bare Ru(0001), reaction Ru(tmm)(CO)3 → Ru(tmm)(CO)2* + CO* (Ru(tmm)(CO)3 = tricarbonyl(trimethylenemethane)ruthenium) at a full inhibitor layer of isopropanol (bound by iPrOH → C3H7O* + ½ H2; 3.8 per nm²), less one molecule per cell,, 1.57 nm² cell, gas at 10 Pa
functional: transition-state theory on rev-vdW-DF2//r2SCAN+rVV10
remark: not checked against measurements; an unconfirmed saddle; the inhibitors move aside, over an unknown barrier; with estimated vibrations
Arrhenius activation energy of the reaction from the adsorbed state (250 °C): 0.25 eV
log10 of the rate constant of the reaction from the adsorbed state in s⁻¹ (250 °C): 10.7
log10 of the reverse rate constant in s⁻¹ (250 °C): 10.2
log10 of the forward rate per site in s⁻¹, ignoring the reverse reaction (250 °C): 4.2

CH3CHCHCH2* → CH2CHCHCH2* + H* on Ir(111)
functional: harmonic transition-state theory on rev-vdW-DF2
remark: this method missed its lab check on barriers
log10 of the forward rate constant in s⁻¹ (200 °C): 7.9
log10 of the forward rate constant in s⁻¹ (300 °C): 8.6
log10 of the forward rate constant in s⁻¹ (400 °C): 9.2
log10 of the backward rate constant in s⁻¹ (300 °C, per site at unit coverages): 6.5

orthorhombic NaSi6 in Cmcm, r²SCAN geometry, a < b < c setting
functional: LAK + Boltzmann transport with a constant mean free path
remark: the same calculation in r2SCAN missed its lab check; so anisotropic that a polycrystal's value can lie far from the mean
apparent carrier density from the size of the mean Hall coefficient at 295 K: 1.03 ×10²² cm⁻³
Hall mobility at 295 K per nm of mean free path: 2.62 cm²/(V s)

amorphous InGaZnO4 of low density (4.75 g/cm³), O atom (neighbours Ga at 1.81 Å (which has 4 O), Ga at 1.89 Å (4 O), Zn at 2.04 Å (4 O)), defect-free, quenched sample 4
functional: HSE06 ΔSCF on r2SCAN geometries
remark: not checked against measurements; a learned potential made the glass
core-level O 1s binding-energy shift (relative to its element's mean in the defect-free film): -0.24 eV

hydroxylated monoclinic HfO2(-111), with 2.3 terminal OH and 2.3 bridging OH per nm², Cl atom (in Cl4Mo; bonded to Mo, and to Hf of the surface; Cl-Mo 2.50 Å, Cl-surface Hf 2.68 Å; one of 2 alike) of the adsorbed product of the step O-H* + MoCl5 → O-MoCl4* + HCl, coverage 0.76 per nm²
functional: r2SCAN on r2SCAN+rVV10 geometries
remark: the product may have lower forms
Bader charge of Cl (ground state): -0.63 e
Bader charge of Cl (with the core hole, counting its charge): 0.02 e
adsorbate's gain of Bader electrons with the core hole (which overstates the charge transfer): 0.20
range of the initial-state Cl 2p3/2 shifts over the like atoms (highest less lowest): 0.15 eV

the reaction CoHCl* + H* → CoCl* + H2* on Co(0001)
functional: optB88-vdW//rev-vdW-DF2
remark: this method puts whole depositions too far uphill
reaction energy (each species adsorbed separately): 0.74 eV

bare Rh(111) slab, Ta atom (bonded to 5 Cl, and to 3 Rh of the surface) of intact adsorbed TaCl5, areal coverage of 1.01 per square nanometer
functional: r2SCAN ΔSCF on r2SCAN+rVV10 geometries
remark: not checked against measurements; less sure for a transition metal in a compound
core-level Ta 4f7/2 binding-energy shift (relative to Ta bonded to 5 Cl in gaseous TaCl5, after adding the adsorbate-free surface's work function): -4.36 eV
initial-state part of the Ta 4f7/2 shift (relative to Ta bonded to 5 Cl in gaseous TaCl5, after adding the adsorbate-free surface's work function): -1.16 eV
final-state (screening) part of the Ta 4f7/2 shift (relative to Ta bonded to 5 Cl in gaseous TaCl5, after adding the adsorbate-free surface's work function): -3.20 eV

antipolar Pbca polymorph of HfO2 with silicon on 6.25% of the metal sites (each cation plane normal to the polar phase's b axis filled before the adjacent one is started), no applied stress or strain, modeled with a Hf30Si2O64 cell
functional: r2SCAN+rVV10
mean Bader charge of Si: 3.28 e
mean Bader charge of Hf: 2.73 e
mean Bader charge of O: -1.38 e

IrAl in Pm-3m, free-standing 0.21 nm thick (110) film, 1 atomic layer, 300 K, current along [1-10]
functional: RPBE on rescaled r2SCAN geometries
remark: not checked against measurements
ballistic conductance per width: 3.84 G₀/nm
ballistic conductance per cross-sectional area: 1.39 ×10¹⁵ S/m²
ratio to the bulk's ballistic conductance per area: 4.32
ratio to the bulk's conductivity (at the same constant relaxation time): 5.18
share of the ballistic conductance in the majority spin channel: 46 %

a-In–Ga–Zn–O with cation ratio In:Ga:Zn = 4:1:1, O atom (of a hydroxyl; neighbours Ga at 1.85 Å (which has 4 O), In at 2.16 Å (4 O); H at 1.007 Å; 1.01 Å from the defect) at an O vacancy holding two H (charge +2; as one H on metal and a hydroxyl; the missing O was bonded to 2 In, 1 Ga and 1 Zn; nearest metals In at 1.6 Å, Ga at 2.4 Å, In at 2.5 Å, Zn at 2.8 Å and In at 3.7 Å)
functional: LAK ΔSCF on r2SCAN geometries
remark: a learned potential made the glass; without the cell's charged background, about 0.2 eV higher per unit of positive charge
core-level O 1s binding-energy shift (relative to its element's mean in the defect-free film): 1.48 eV

amorphous SiO2 with a methylated surface, used as a model of SiOCH, having 2.8 Si-CH3 and 1.4 OH per square nanometer, reaction Ru(tmm)(CO)3 → Ru(tmm)(CO)2* + CO (Ru(tmm)(CO)3 = tricarbonyl(trimethylenemethane)ruthenium) at a full inhibitor layer of methanesulfonic acid (bound by MeSO3H + OH* → CH3SO3* + H2O; 0.7 per nm²), 1.45 nm² periodic slab, gas held at 10 Pa
functional: transition-state theory on r2SCAN+rVV10
remark: not checked against measurements; one patch of a glass that a learned potential made; the slab may have a lower form; with estimated vibrations
Arrhenius activation energy of the reaction from the adsorbed state (250 °C): 1.80 eV
log10 of the prefactor of the reaction from the adsorbed state in s⁻¹ (250 °C): 13.1
log10 of the rate constant of the reaction from the adsorbed state in s⁻¹ (250 °C): -4.3
log10 of the reverse rate constant in s⁻¹ (250 °C): 10.9
Arrhenius activation energy of desorption of the gaseous product (250 °C): 0.18 eV
log10 of the prefactor of desorption of the gaseous product in s⁻¹ (250 °C): 14.0

pristine p(2×2)-reconstructed Si(100) with buckled dimers, F atom (bonded to Ta; F-Ta 1.83 Å) of intact adsorbed TaF5, areal coverage of 0.85 per square nanometer
functional: PBEsol ΔSCF on r2SCAN+rVV10 geometries
remark: not checked against measurements; partly dissociated, with a bond stretched by over 18%; less sure, as electrons probably drifted into a level that the hole pulls down
core-level F 1s binding-energy shift (relative to F bonded to Ta in gaseous TaF5, 1.88 Å from its heavy neighbour): -1.13 eV

ZnO (P63mc) with In on 6.25% of the Zn sites (2.6×10²¹ cm⁻³), periodic array of neutral dopants, at the undoped r2SCAN lattice, no spin-orbit coupling
functional: HSE06 on r2SCAN geometries
remark: this method missed its lab check
optical effective mass of the electrons: 0.548 m_e
unscreened plasma energy: 2.58 eV

solution-phase equilibrium C5H7O2⁻ + [Ru(H2O)6]²⁺ ⇌ [Ru(C5H7O2)(H2O)4]⁺ + 2 H2O (solvent: water), ligand, in any protonation state: acetylacetonate
functional: ωB97M-V/SMD//B3LYP-D4 with no outer waters
remark: this method missed its lab check; the method's mean absolute error on like measurements is 8.1 log units; a structure keeps a stray imaginary mode
log10 of the binding constant at 25 °C: 18.4
standard Gibbs energy of reaction at 25 °C: -105.0 kJ/mol

the aqueous cleavage of the Si-O bond of Si(OH)3-OB(OH)3⁻ (a cluster model of borosilicate glass) by HF2⁻, 3 further explicit waters, etchant at 1 mol/L, associative path
functional: r2SCAN-D4/SMD//B3LYP-D4
remark: this method missed its lab check; continuum solvation is poor at so high a charge
Gibbs energy barrier at 25 °C (largest rise from the reactants or any minimum reached first): 52.9 kJ/mol
log10 of the Eyring rate per bond in s⁻¹ (25 °C, 1 mol/L of etchant): 3.5

hydroxylated α-Al2O3(0001) surface with 15.3 bridging OH groups per nm², Zr atom (bonded to 4 N, and to O of the surface) of intact adsorbed Zr(NMe2)4, areal coverage of 0.73 per square nanometer
functional: r2SCAN ΔSCF on r2SCAN+rVV10 geometries
remark: its lab check passed, but had no case like this; its calibration, in a metal, may not carry over; less sure for a transition metal in a compound
core-level Zr 3d5/2 binding energy (from the vacuum level of the adsorbate-free surface, calibrated to one measured line): 184.80 eV

2×2-reconstructed GaP(001) covered with adsorbed hydrogen, reaction As2(g) → As2* (adsorption of a growth species), one H on each dimer, 1.18 nm² cell
functional: rev-vdW-DF2//r2SCAN+rVV10
remark: not checked against measurements
adsorption energy (negative if bound): -0.57 eV

gaseous GeHMeCl, name: chlorohydrido(methyl)germanium
functional: ωB97M-V without VV10//ωB97X-D3(BJ)
dipole moment: 2.46 D

bare W(110) versus amorphous SiO2 with 4.1 OH per nm², initial uptake of HfCl4 with no inhibitor, precursor at 10 Pa
functional: transition-state theory on optB88-vdW//r2SCAN+rVV10 (no better than guessing on published processes)
remark: r2SCAN+rVV10 missed its lab check on sticking probabilities; first steps on ideal surfaces, not a film's selectivity; one patch of a glass that a learned potential made; the slab has a lower form; this approach missed its lab check on selectivity; uptake on W(110) may be too high
log10 of the uptake rate on W(110) over that on SiO2 (150 °C): 0.0
log10 of the uptake rate on W(110) over that on SiO2 (250 °C): 0.0
log10 of the uptake rate on W(110) over that on SiO2 (350 °C): 0.1

aqueous acid attack by H3O⁺ on cluster-modeled SiCN (Si(NH2)3-NHCH3) with hydrolytic Si-N bond rupture, 3 additional explicit water molecules, 1 M etchant, associative mechanism
functional: ωB97M-V/C-PCM//B3LYP-D4
remark: this method missed its lab check; the change with temperature is unreliable; probably overstates the barrier, as another protonated group would leave first; ωB97M-V's Si-N barriers are far below those from measured etch rates
log10 of the Eyring rate per bond in s⁻¹ (80 °C, 1 mol/L of etchant): 7.2
log10 of the Eyring rate per bond in s⁻¹ (160 °C, 1 mol/L of etchant): 8.5

wurtzite CdS in P63mc, Sb on S's site
functional: HSE06 hybrid DFT
remark: not checked against measurements
emission width at 300 K (electron capture at charge 0): 0.37 eV

O vacancy with added F near the amorphous Al2O3/amorphous SiO2 interface, distance from interface 1 into the amorphous Al2O3: 0.6 Å
functional: HSE06 hybrid DFT
remark: one site in one model; shallow levels aren't counted; includes a wider rearrangement of the stack
stable charge with the Fermi level at the VBM of amorphous Al2O3: 1 e
stable charge with the Fermi level at the CBM of amorphous Al2O3: -1 e

gas-phase dissociative ionization e⁻ + Ni(EtCp) → Ni⁺ + EtCp + 2 e⁻
functional: r2SCAN-D4//ωB97X-D3(BJ)
remark: not checked against measurements
thermochemical threshold energy at 0 K: 10.92 eV

bare TiN(100), reaction HfCp(NMe2)3 → C11H22HfN3* + H* (by C-H scission, with the H going to the surface's N; HfCp(NMe2)3 = (cyclopentadienyl)tris(dimethylamido)hafnium), 1.16 nm² cell
functional: optB88-vdW//r2SCAN+rVV10
remark: not checked against measurements
reaction energy (from the separated reactants to the adsorbed products, with the surface annealed): -0.90 eV

the gas-phase dissociation LaCp → La + Cp
functional: r2SCAN-D4//ωB97X-D3(BJ)
remark: not checked against measurements; a ground state's spin is unsure; an atom's spin-orbit lowering may be too small
bond dissociation energy at 0 K: 3.98 eV

a-In-Ga-O (cation ratio In:Ga = 2:1), O atom (bonded to 2 In and 2 Ga; to 1 In and 2 Ga without the defect; 2.56 Å from the defect) at an O vacancy holding one H (charge +1; as H on metal; the missing O was bonded to 2 In and 1 Ga; nearest metals In at 2.0 Å, In at 2.1 Å, Ga at 2.8 Å, In at 3.1 Å and Ga at 3.2 Å)
functional: r2SCAN meta-GGA
remark: such values missed their lab check; a learned potential made the glass; includes a lasting rearrangement of the glass
quadrupole coupling C_Q of ¹⁷O: 4.68 MHz
field-gradient asymmetry η: 0.23

cubic ZnTe (zinc telluride) in F-43m, 90-degree Shockley partial, slip vector 1/6⟨112⟩ on (111), dislocation line ∥ ⟨110⟩, minimum-energy core of those found, 20 Å between the two cores of the dipole
functional: dielectric-dependent r2SCAN hybrid on r2SCAN geometries
remark: not checked against measurements; the cell has little or no gap, so it may not be converged; an electronic state is unsure
line energy (core, elastic and stacking fault parts, mean of the Te and Zn cores): 0.456 eV/Å

amorphous SiO2 network averaging 1/6 OH group per Si atom (model stoichiometry Si36O75H6), one HCl molecule, at the saddle point of the hop through one cell's limiting aperture, a ring window of 10 Si and 10 O atoms, centered 0.68 Å from the closest atom of the undeformed glass, nearest contact H–O 1.56 Å
functional: r2SCAN+rVV10
remark: the glass is a bond-switching model; the top is approximate, as no saddle converged
harmonic wavenumber of the guest with the glass held still (highest mode): 2180 cm-1
harmonic wavenumber of the guest with the glass held still (2nd highest mode): 800 cm-1
harmonic wavenumber of the guest with the glass held still (3rd highest mode): 610 cm-1
harmonic wavenumber of the guest with the glass held still (4th highest mode): 260 cm-1
harmonic wavenumber of the guest with the glass held still (5th highest mode): 190 cm-1

cubic Cu (copper) in Fm-3m, exchange of a solute Fe atom with a neighboring Cu vacancy, jump vector (0, 0.5, 0.5) in fractional coordinates, jump length 2.53 Å
functional: RPBE + a wind-force scattering model
remark: the same calculation in r2SCAN missed its lab check; the functionals differ widely
electron-wind coefficient K, the wind's effective charge times the resistivity (negative if pushed along the electron flow) (current along the jump): -297 μΩ cm

4H polytype of SiC (P6₃mc) with boron substituted for 2.78% of its carbon atoms (1.3×10²¹ dopants per cm³), periodic array of neutral dopants, site beside 4 Si (quasi-cubic), at the undoped r2SCAN lattice, site symmetry 3m
functional: r2SCAN meta-GGA
remark: not checked against measurements; another form is close in energy, and other methods may prefer it
mean nearest-neighbor distance of B: 1.933 Å
shortest nearest-neighbor distance of B: 1.916 Å
longest nearest-neighbor distance of B: 1.939 Å
displacement of B from the lattice site: 0.02 Å
magnetic moment per dopant: 0.67 μB
mean nearest-neighbor distance of the replaced atom in the undoped host: 1.887 Å

Au2Bi in Fd-3m, r2SCAN structure
functional: r2SCAN+SOC
mean Fermi velocity: 7.69 ×10⁵ m/s

the gas-phase reaction MoO2Br2 + Si(OH)2(OSiH3)2 → MoO2(OSi(OH)(OSiH3)2)Br + HBr, second reactant: a molecular model of a geminal silanol; surface modeled: silica
functional: r2SCAN-D4//ωB97X-D3(BJ)
remark: not checked against measurements
reaction enthalpy at 298 K: 3.2 kJ/mol